{"compound": "niobium hafnium tantalum carbide (NbHfTaC3)", "space_group": "Imm2", "method": "HSE06", "mean atomic volume [Å3/atom]": 11}
{"compound": "Nb-Mn compound Nb2Mn", "space_group": "I4/mcm", "method": "MACE-MPA-0 (machine-learned potential)", "mean atomic volume [Å3/atom]": 16}
{"compound": "Pt-Rh compound Pt3Rh", "space_group": "Pm-3m", "system": "P = 2 GPa", "method": "PET-OMAD-S (machine-learned potential)", "mean atomic volume [Å3/atom]": 14}
{"compound": "ordered AgGaS1.5Te0.5", "space_group": "C2", "system": "(010)-plane biaxial strain: +1.5%", "method": "r2SCAN", "mean atomic volume [Å3/atom]": 24}